First-principles data

amorphous SiO2 surface with an OH density of 4.1 nm⁻², (benzene)(1,3-cyclohexadiene)ruthenium adsorbed on a full inhibitor layer of bis(dimethylamino)dimethylsilane (bound by SiMe2(NMe2)2 + H* → SiC4H12N* + C2H7N; 2.1 per nm²), less one molecule per cell,, slab cell with a surface area of 1.45 nm² by transition-state theory on ωB97M-V//r²SCAN+rVV10 (remark: not checked against measurements; one patch of a glass that a learned potential made; the reference layer relaxed to a lower form; the slab has a lower form; with estimated vibrations) -> Arrhenius Ea for molecular desorption at 250 °C 0.82 eV, log10 of the molecular desorption rate constant in s⁻¹ at 150 °C 8.1, log10 of the molecular desorption rate constant in s⁻¹ at 250 °C 10.0, log10 of the molecular desorption rate constant in s⁻¹ at 350 °C 11.2
C (carbon) [Fd-3m], substitutional oxygen atom, charge +1, spin 1/2, about C3v symmetry, nucleus: C with 4 C at 1.48 to 1.54 Å, 1.48 Å from the atom with the most spin, mean of 3 alike by HSE06 -> ¹³C isotropic hyperfine parameter a_iso -27.9 MHz, ¹³C anisotropic hyperfine parameter b (A∥ = a + 2b) 1.16 MHz, spin-up minus spin-down electron count in the atom's Voronoi cell -0.003 electrons, site-projected net spin of s character (PAW sphere) -0.004 electrons, atomic p spin population ρp (PAW sphere) -0.017 electrons
ruthenium (0001) surface, bare before adsorption, with 4.0 × 10¹⁴ S atoms/cm² adsorbed, A = 0.76 nm² per surface cell by rev-vdW-DF2//r²SCAN+rVV10 (remark: r2SCAN+rVV10 missed its lab check on level shifts) -> electron work function 5.24 eV, work function change relative to the unmodified surface 0.01 eV
the reaction Ir(cyclo[C(CHCH3)CHCHCHCH])(CO)2* → Ir(CO)2* + cyclo[C(CHCH3)CHCHCHCH]* on Ir(111) by r²SCAN+rVV10//rev-vdW-DF2 (remark: the same calculation in rev-vdW-DF2 missed its lab check) -> activation barrier relative to the adsorbed reactant 0.68 eV
α-AlF3(01-12) at its fivefold site, ligand transfer F* + SiCl4 → Cl* + SiFCl3, which hands Cl to a top Al atom (originally bonded to 5 F), 1.92 nm² cell by HSE06-D3(BJ)//r²SCAN+rVV10 (remark: not checked against measurements) -> pre-reaction adsorption energy, negative for a bound state -0.64 eV, energy of reaction from the isolated reactants to the adsorbed products, without desorption -0.46 eV
O vacancy with added 2 H near the interface of amorphous Al2O3 on β-Ga2O3(-201), 1.1 Å into the β-Ga2O3 from interface 1 by r2SCAN (remark: one site in one model; not checked against measurements) -> binding energy (positive if bound) relative to 2 separate atoms of interstitial H 4.3 Å into the β-Ga2O3 (Fermi level at the CBM of β-Ga2O3) 0.08 eV
Al3Ti [I4/mmm], randomly placed Ti atoms on Al sites, D022 structure, 6.2 per 100 lattice sites, or 8% of the Al sites, atoms at rest, averaged over directions by LDA + Kubo-Greenwood on PBEsol geometries (remark: not checked against measurements) -> residual resistivity ρ0 141 μΩ-cm, specific residual resistivity of the defects ρ0/c 23 μΩ cm per % of sites
diamond cubic silicon [Fd-3m], gold in an interstitial position, +1 charge state, 1 × 10²⁰ defects per cm³, at 300 K within the relaxation time approximation, excluding scattering by free carriers by HSE06 (partly with r²SCAN force constants) + T-matrix and Boltzmann transport (remark: the same calculation in r2SCAN missed its lab check on dopants that give free carriers; from a small supercell, whose images affect the defect strongly; rough, as an atom is too loosely held to be harmonic) -> phonon frequency at 50% cumulative lattice thermal conductivity 3.2 THz, phonon mean free path ℓ at which the normalised accumulated κ is 50% 69 nm
Ta-site vacancy in a-Ta4N, mean across local environments, one per site by r2SCAN (remark: not checked against measurements; a learned potential made the glass; sites were chosen for an easy hop of the host's atom) -> vacancy hopping barrier through exchange with a neighbouring Ta atom 0.78 eV
amorphous MoO3 with 4.1 OH/nm² (model of the native oxide on Mo), reaction Ru(tmm)(CO)3 → Ru(tmm)(CO)2* + CO (Ru(tmm)(CO)3 = tricarbonyl(trimethylenemethane)ruthenium) at a full inhibitor layer of 3-hexyne (bound by hexyne + H* → C6H11*; 2.7 per nm²), less one molecule per cell,, surface cell area 1.46 nm², p = 10 Pa by transition-state theory on rev-vdW-DF2//r²SCAN+rVV10 (remark: not checked against measurements; an unconfirmed saddle; one patch of a glass that a learned potential made; with estimated vibrations) -> log10 of the net turnover frequency in s⁻¹ at 150 °C, neglecting competing reactions -17.1, log10 of the net turnover frequency in s⁻¹ at 250 °C, neglecting competing reactions -13.9, log10 of the net turnover frequency in s⁻¹ at 350 °C, neglecting competing reactions -11.7
the gas-phase reaction CH3CHNCH3 → CH3CHNCH2 + H by r²SCAN+rVV10//PBE0-D3(BJ) (remark: not checked against measurements) -> reaction enthalpy at 298 K 342.0 kJ/mol
the gas-phase dissociative electron attachment e⁻ + MoO2Cl2(py) → MoO2Cl(py) + Cl⁻, py: pyridine by PBE0-D3(BJ)//ωB97X-D3(BJ) (remark: not checked against measurements) -> thermochemical onset at 0 K -0.27 eV
MgO [Fm-3m], Zr on Mg's site by r2SCAN -> minimum Zr–O interatomic distance in charge state +1 2.13 Å, off-centre displacement of the Zr atom at charge +1 0.00 Å, minimum Zr–O interatomic distance in charge state 0 2.23 Å, off-centre displacement of the Zr atom at charge 0 0.00 Å
PtSi (platinum silicide) [Pnma], antisite disorder, long-range order parameter S = 0.90, with 1 fully ordered and 0 fully disordered by PBEsol (remark: the perfect host distorts too) -> calculated density 12.4 g/cm^3, ΔV/V0 vs. the defect-free crystal with equal site count (uncertainty ≥ 0.5 percentage points) 0.5 %
gas-phase abstraction Ru(CH2CHCHCH2)(PhEt) + OH → Ru(cyclo[C(CH2CH2)CHCHCHCHCH])(CH2CHCHCH2) + H2O, PhEt: ethylbenzene by ωB97X-D3(BJ) -> ΔS‡(298 K, 1 bar) relative to separated reactants on the doublet surface -155.5 J/(mol K), ΔZPE‡ (doublet, relative to separated reactants) -3.6 kJ/mol
Mo(110), with half a layer of O in threefold hollows (2×1), C atom (in C2H6N; bonded to 3 H and N; one of 2 alike) of the adsorbed product of the step SiMe3(NMe2) → SiMe3* + NMe2*, coverage 0.89 per nm² by r²SCAN on r²SCAN+rVV10 geometries (remark: the product may have lower forms) -> ground-state QTAIM charge of C 0.35 e, Bader charge on core-ionised C, counting the hole's positive charge -0.79 e, ΔN_Bader of the adsorbate (core-hole state minus ground state, overestimates charge transfer) 0.46, CLS_max − CLS_min for C 1s over like atoms (initial state) 0.26 eV